Computed values

When an O atom (bonded to 2 In and 1 Ga; 3.05 Å from the defect) at an O vacancy (charge 0; the missing O was bonded to 3 In; nearest metals In at 1.7 Å, In at 2.1 Å, In at 2.5 Å, In at 3.1 Å and In at 3.1 Å) in amorphous indium gallium zinc oxide with an atomic ratio of In:Ga:Zn = 4:1:1 is calculated with r2SCAN (remark: not checked against measurements; a learned potential made the glass; it may ionize in a larger cell; with the core hole its sign may differ), the initial-state O 1s binding energy relative to the average for oxygen in the defect-free film is -0.01 eV and the change in the atom's initial-state O 1s binding energy on introducing the defect is 0.17 eV.
When an O atom (neighbours Zn at 1.99 Å (which has 4 O), Zn at 2.00 Å (4 O), In at 2.09 Å (4 O), In at 2.23 Å (5 O); 2.73 Å from the defect) at interstitial H (charge -1; as H on metal; nearest metals In at 1.8 Å, Zn at 2.7 Å, In at 2.8 Å, Zn at 2.9 Å and Zn at 2.9 Å) in In-Zn-O in the amorphous phase (In:Zn at. ratio 1:5) is calculated with r2SCAN (remark: not checked against measurements; a learned potential made the glass; usually not the lowest form at this charge; includes a lasting rearrangement of the glass; without the cell's charged background, about 0.2 eV higher per unit of positive charge; with the core hole its sign may differ), the initial-state O 1s binding energy relative to the average for oxygen in the defect-free film is 0.37 eV and the change in the atom's initial-state O 1s binding energy on introducing the defect is -0.29 eV.
We ran r2SCAN on an O atom (bonded to 2 Ga and 1 Zn; 3.78 Å from the defect) at an O vacancy with one H 2.6 Å away (charge -1; as H on metal; the missing O was bonded to 3 In; the metals nearest to the vacant site are In at 1.5 Å, In at 2.0 Å, In at 2.3 Å, Ga at 3.1 Å and Zn at 3.2 Å) in amorphous indium gallium zinc oxide with an atomic ratio of In:Ga:Zn = 2:3:1 (remark: not checked against measurements; a learned potential made the glass; metals trap two of the electrons, and in HSE06 such forms are almost never as stable as charge +1; without the cell's charged background, about 0.2 eV higher per unit of positive charge; with the core hole its sign may differ) and found that its initial-state O 1s binding energy relative to the average for oxygen in the defect-free film is -0.36 eV and its change in the atom's initial-state O 1s binding energy on introducing the defect is -0.19 eV.
We ran r2SCAN on an O atom (bonded to 1 In and 3 Zn; 2.86 Å from the defect) at an O vacancy holding one H (charge +1; as H on metal; the missing O was bonded to 1 In and 3 Zn; nearest metals Zn at 1.8 Å, Zn at 1.8 Å, Zn at 2.0 Å, In at 2.4 Å and Ga at 3.6 Å) in amorphous indium gallium zinc oxide with an atomic ratio of In:Ga:Zn = 1:1:4 (remark: not checked against measurements; a learned potential made the glass; without the cell's charged background, about 0.2 eV higher per unit of positive charge; with the core hole its sign may differ) and found that its initial-state O 1s binding energy relative to the average for oxygen in the defect-free film is 0.29 eV and its change in the atom's initial-state O 1s binding energy on introducing the defect is 0.13 eV.
We ran r2SCAN on an O atom (bonded to 4 In; 2.77 Å from the defect) at an O vacancy holding one H (charge +1; as H on metal; the missing O was bonded to 3 In and 1 Ga; nearest metals In at 2.0 Å, In at 2.1 Å, Ga at 2.1 Å, In at 2.7 Å and Ga at 3.7 Å) in In-Ga-O in the amorphous phase (In:Ga at. ratio 3:1) (remark: not checked against measurements; a learned potential made the glass; without the cell's charged background, about 0.2 eV higher per unit of positive charge; with the core hole its sign may differ) and found that its initial-state O 1s binding energy relative to the average for oxygen in the defect-free film is 0.42 eV and its change in the atom's initial-state O 1s binding energy on introducing the defect is -0.08 eV.
When an O atom (bonded to 4 Zn; 3.90 Å from the defect) at an O vacancy (charge +2; the missing O was bonded to 1 In and 3 Zn; nearest metals Zn at 2.1 Å, Zn at 2.1 Å, In at 2.5 Å, Zn at 2.8 Å and In at 3.3 Å) in In-Zn-O in the amorphous phase (In:Zn at. ratio 1:3) is calculated with r2SCAN (remark: not checked against measurements; a learned potential made the glass; without the cell's charged background, about 0.2 eV higher per unit of positive charge; with the core hole its sign may differ), the initial-state O 1s binding energy relative to the average for oxygen in the defect-free film is 0.07 eV and the change in the atom's initial-state O 1s binding energy on introducing the defect is -0.01 eV.
When an O atom (bonded to 2 In and 1 Zn; 2.14 Å from the defect) at interstitial H (charge -1; as a hydroxyl; nearest metals Zn at 2.3 Å, Zn at 2.5 Å, In at 2.8 Å, Zn at 3.3 Å and In at 3.3 Å) in In-Zn-O in the amorphous phase (In:Zn at. ratio 1:1) is calculated with r2SCAN (remark: not checked against measurements; a learned potential made the glass; it may ionize in a larger cell; metals trap two of the electrons, and in HSE06 such forms are almost never as stable as charge +1; without the cell's charged background, about 0.2 eV higher per unit of positive charge; with the core hole its sign may differ), the initial-state O 1s binding energy relative to the average for oxygen in the defect-free film is -0.36 eV and the change in the atom's initial-state O 1s binding energy on introducing the defect is -0.43 eV.
We ran r2SCAN on an O atom (bonded to 1 In and 2 Ga; 1.63 Å from the defect) at interstitial H (charge -1; as a hydroxyl; nearest metals Ga at 2.3 Å, Ga at 2.6 Å, In at 2.6 Å, Ga at 2.6 Å and In at 2.7 Å) in In-Ga-O in the amorphous phase (In:Ga at. ratio 1:1) (remark: not checked against measurements; a learned potential made the glass; metals trap two of the electrons, and in HSE06 such forms are almost never as stable as charge +1; includes a lasting rearrangement of the glass; without the cell's charged background, about 0.2 eV higher per unit of positive charge; with the core hole its sign may differ) and found that its initial-state O 1s binding energy relative to the average for oxygen in the defect-free film is 0.57 eV and its change in the atom's initial-state O 1s binding energy on introducing the defect is 0.48 eV.
When an O atom (bonded to 3 Ga; 3.77 Å from the defect) at an O vacancy holding one H (charge -1; as H on metal; the missing O was bonded to 3 Ga; nearest metals Ga at 1.9 Å, Ga at 2.0 Å, Ga at 2.2 Å, Ga at 3.0 Å and Ga at 3.2 Å) in Ga2O3 in the amorphous phase is calculated with r2SCAN (remark: not checked against measurements; a learned potential made the glass; metals trap two of the electrons; without the cell's charged background, about 0.2 eV higher per unit of positive charge; with the core hole its sign may differ), the initial-state O 1s binding energy relative to the average for oxygen in the defect-free film is 0.06 eV and the change in the atom's initial-state O 1s binding energy on introducing the defect is 0.33 eV.
When an O atom (bonded to 3 In; 3.64 Å from the defect) at an O vacancy (charge 0; the missing O was bonded to 2 In and 1 Ga; nearest metals In at 1.7 Å, In at 1.9 Å, Ga at 2.0 Å, In at 3.6 Å and In at 3.8 Å) in amorphous In-Ga oxide (In:Ga = 2:1) is calculated with r2SCAN (remark: not checked against measurements; a learned potential made the glass; with the core hole its sign may differ), the initial-state O 1s binding energy relative to the average for oxygen in the defect-free film is -0.10 eV and the change in the atom's initial-state O 1s binding energy on introducing the defect is 0.05 eV.
We ran r2SCAN on an O atom (of a hydroxyl; neighbours Ga at 1.83 Å (which has 4 O), Zn at 1.95 Å (4 O); H at 0.996 Å; 1.0 Å from the defect) at interstitial H (charge -1; as a hydroxyl; nearest metals Ga at 2.4 Å, Zn at 2.5 Å, Zn at 2.5 Å, Ga at 2.8 Å and Ga at 3.0 Å) in Ga-Zn-O in the amorphous phase (Ga:Zn at. ratio 1:1) (remark: not checked against measurements; a learned potential made the glass; metals trap two of the electrons; without the cell's charged background, about 0.2 eV higher per unit of positive charge; with the core hole its sign may differ) and found that its initial-state O 1s binding energy relative to the average for oxygen in the defect-free film is 0.30 eV and its change in the atom's initial-state O 1s binding energy on introducing the defect is 0.53 eV.
We ran r2SCAN on an O atom (bonded to 1 In and 3 Zn; 2.61 Å from the defect) at interstitial H (charge -1; as H on metal; nearest metals In at 1.8 Å, Zn at 2.4 Å, Zn at 2.5 Å, In at 2.8 Å and Zn at 3.0 Å) in amorphous indium gallium zinc oxide with an atomic ratio of In:Ga:Zn = 2:1:3 (remark: not checked against measurements; a learned potential made the glass; usually not the lowest form at this charge; without the cell's charged background, about 0.2 eV higher per unit of positive charge; with the core hole its sign may differ) and found that its initial-state O 1s binding energy relative to the average for oxygen in the defect-free film is 0.00 eV and its change in the atom's initial-state O 1s binding energy on introducing the defect is -0.35 eV.
When an O atom (bonded to 3 In; 2.28 Å from the defect) at an O vacancy (charge +2; the missing O was bonded to 3 In; nearest metals In at 1.9 Å, In at 2.1 Å, In at 3.0 Å, In at 3.6 Å and In at 3.7 Å) in In-Zn-O in the amorphous phase (In:Zn at. ratio 5:1) is calculated with r2SCAN (remark: not checked against measurements; a learned potential made the glass; includes a lasting rearrangement of the glass; without the cell's charged background, about 0.2 eV higher per unit of positive charge; with the core hole its sign may differ), the initial-state O 1s binding energy relative to the average for oxygen in the defect-free film is -0.09 eV and the change in the atom's initial-state O 1s binding energy on introducing the defect is 0.31 eV.
We ran r2SCAN on an O atom (bonded to 3 Ga and 1 Zn; to 2 Ga and 1 Zn without the defect; 3.58 Å from the defect) at interstitial H (charge -1; as a hydroxyl; nearest metals Ga at 2.5 Å, Zn at 2.5 Å, Ga at 2.6 Å, Ga at 2.7 Å and Ga at 2.9 Å) in Ga-Zn-O in the amorphous phase (Ga:Zn at. ratio 5:1) (remark: not checked against measurements; a learned potential made the glass; metals trap two of the electrons; without the cell's charged background, about 0.2 eV higher per unit of positive charge; with the core hole its sign may differ) and found that its initial-state O 1s binding energy relative to the average for oxygen in the defect-free film is -0.15 eV and its change in the atom's initial-state O 1s binding energy on introducing the defect is -0.15 eV.
When an O atom (neighbours Ga at 1.88 Å (which has 5 O), Zn at 1.95 Å (4 O), In at 2.11 Å (6 O); 2.21 Å from the defect) at an O vacancy (charge +2; the missing O was bonded to 1 In and 2 Ga; nearest metals Ga at 2.1 Å, Ga at 2.2 Å, In at 2.8 Å, In at 3.4 Å and In at 3.5 Å) in amorphous indium gallium zinc oxide with an atomic ratio of In:Ga:Zn = 3:1:1 is calculated with r2SCAN (remark: not checked against measurements; a learned potential made the glass; without the cell's charged background, about 0.2 eV higher per unit of positive charge; with the core hole its sign may differ), the initial-state O 1s binding energy relative to the average for oxygen in the defect-free film is -0.21 eV and the change in the atom's initial-state O 1s binding energy on introducing the defect is 0.77 eV.
When an O atom (bonded to 2 Ga; 2.94 Å from the defect) at an O vacancy (charge 0; the missing O was bonded to 1 In and 2 Ga; nearest metals Ga at 1.3 Å, Ga at 1.4 Å, In at 2.6 Å, Ga at 3.3 Å and In at 3.7 Å) in In-Ga-O in the amorphous phase (In:Ga at. ratio 1:5) is calculated with r2SCAN (remark: not checked against measurements; a learned potential made the glass; with the core hole its sign may differ), the initial-state O 1s binding energy relative to the average for oxygen in the defect-free film is -0.51 eV and the change in the atom's initial-state O 1s binding energy on introducing the defect is -0.15 eV.
When an O atom (bonded to 1 In, 1 Ga and 1 Zn; to 1 In, 1 Ga and 2 Zn without the defect; 2.28 Å from the defect) at an O vacancy holding one H (charge +1; as H on metal; the missing O was bonded to 1 In, 1 Ga and 2 Zn; nearest metals Zn at 1.9 Å, Zn at 2.0 Å, Ga at 2.4 Å, In at 2.4 Å and Zn at 2.9 Å) in amorphous indium gallium zinc oxide with an atomic ratio of In:Ga:Zn = 1:3:6 is calculated with r2SCAN (remark: not checked against measurements; a learned potential made the glass; without the cell's charged background, about 0.2 eV higher per unit of positive charge; with the core hole its sign may differ), the initial-state O 1s binding energy relative to the average for oxygen in the defect-free film is 0.11 eV and the change in the atom's initial-state O 1s binding energy on introducing the defect is 0.45 eV.
When an O atom (bonded to 2 Ga and 1 Zn; 3.64 Å from the defect) at interstitial H (charge +1; as a hydroxyl; nearest metals Ga at 2.4 Å, Zn at 2.5 Å, Zn at 2.6 Å, Ga at 2.8 Å and Ga at 3.1 Å) in Ga-Zn-O in the amorphous phase (Ga:Zn at. ratio 2:1) is calculated with r2SCAN (remark: not checked against measurements; a learned potential made the glass; without the cell's charged background, about 0.2 eV higher per unit of positive charge; with the core hole its sign may differ), the initial-state O 1s binding energy relative to the average for oxygen in the defect-free film is 0.28 eV and the change in the atom's initial-state O 1s binding energy on introducing the defect is 0.20 eV.
When an O atom (bonded to 1 In and 2 Ga; to 2 In and 2 Ga without the defect; 3.41 Å from the defect) at interstitial H (charge -1; as a hydroxyl; nearest metals In at 2.5 Å, In at 2.5 Å, In at 2.5 Å, Ga at 2.9 Å and Ga at 3.1 Å) in amorphous In-Ga oxide (In:Ga = 1:2) is calculated with r2SCAN (remark: not checked against measurements; a learned potential made the glass; metals trap two of the electrons, and in HSE06 such forms are almost never as stable as charge +1; includes a lasting rearrangement of the glass; without the cell's charged background, about 0.2 eV higher per unit of positive charge; with the core hole its sign may differ), the initial-state O 1s binding energy relative to the average for oxygen in the defect-free film is 0.27 eV and the change in the atom's initial-state O 1s binding energy on introducing the defect is -0.11 eV.
When an O atom (bonded to 1 In, 2 Ga and 1 Zn; 3.85 Å from the defect) at an O vacancy holding one H (charge +1; as H on metal; the missing O was bonded to 1 In, 1 Ga and 1 Zn; nearest metals Ga at 2.1 Å, Zn at 2.1 Å, In at 2.7 Å, Ga at 2.7 Å and Zn at 3.1 Å) in amorphous In-Ga-Zn oxide (In:Ga:Zn = 1:4:1) is calculated with r2SCAN (remark: not checked against measurements; a learned potential made the glass; without the cell's charged background, about 0.2 eV higher per unit of positive charge; with the core hole its sign may differ), the initial-state O 1s binding energy relative to the average for oxygen in the defect-free film is 0.09 eV and the change in the atom's initial-state O 1s binding energy on introducing the defect is -0.01 eV.
We ran r2SCAN on an O atom (bonded to 4 In; 3.49 Å from the defect) at interstitial H (charge -1; as a hydroxyl; nearest metals Zn at 2.4 Å, Zn at 2.6 Å, In at 2.7 Å, In at 2.8 Å and In at 2.8 Å) in In-Zn-O in the amorphous phase (In:Zn at. ratio 2:1) (remark: not checked against measurements; a learned potential made the glass; it may ionize in a larger cell; metals trap two of the electrons, and in HSE06 such forms are almost never as stable as charge +1; without the cell's charged background, about 0.2 eV higher per unit of positive charge; with the core hole its sign may differ) and found that its initial-state O 1s binding energy relative to the average for oxygen in the defect-free film is 0.17 eV and its change in the atom's initial-state O 1s binding energy on introducing the defect is -0.06 eV.
When an O atom (bonded to 3 Ga; 2.70 Å from the defect) at an O vacancy (charge 0; the missing O was bonded to 2 Ga and 1 Zn; nearest metals Ga at 1.5 Å, Ga at 1.5 Å, Zn at 2.1 Å, Zn at 3.0 Å and Zn at 3.4 Å) in amorphous Ga-Zn oxide (Ga:Zn = 1:5) is calculated with r2SCAN (remark: not checked against measurements; a learned potential made the glass; with the core hole its sign may differ), the initial-state O 1s binding energy relative to the average for oxygen in the defect-free film is 0.31 eV and the change in the atom's initial-state O 1s binding energy on introducing the defect is -0.02 eV.
We ran r2SCAN on an O atom (bonded to 4 Zn; 2.97 Å from the defect) at an O vacancy holding two H (charge +2; as one H on metal and a hydroxyl; the missing O was bonded to 1 In, 1 Ga and 2 Zn; nearest metals Zn at 2.0 Å, Zn at 2.0 Å, In at 2.2 Å, Ga at 2.4 Å and Zn at 3.4 Å) in amorphous In-Ga-Zn oxide (In:Ga:Zn = 1:1:2) (remark: not checked against measurements; a learned potential made the glass; without the cell's charged background, about 0.2 eV higher per unit of positive charge; with the core hole its sign may differ) and found that its initial-state O 1s binding energy relative to the average for oxygen in the defect-free film is 0.24 eV and its change in the atom's initial-state O 1s binding energy on introducing the defect is 0.20 eV.
We ran r2SCAN on an O atom (bonded to 4 In; 3.15 Å from the defect) at an O vacancy (charge 0; the missing O was bonded to 4 In; nearest metals In at 1.4 Å, In at 2.1 Å, In at 2.2 Å, In at 2.5 Å and In at 3.8 Å) in amorphous indium gallium zinc oxide with an atomic ratio of In:Ga:Zn = 10:1:1 (remark: not checked against measurements; a learned potential made the glass; it may ionize in a larger cell; with the core hole its sign may differ) and found that its initial-state O 1s binding energy relative to the average for oxygen in the defect-free film is -0.10 eV and its change in the atom's initial-state O 1s binding energy on introducing the defect is -0.15 eV.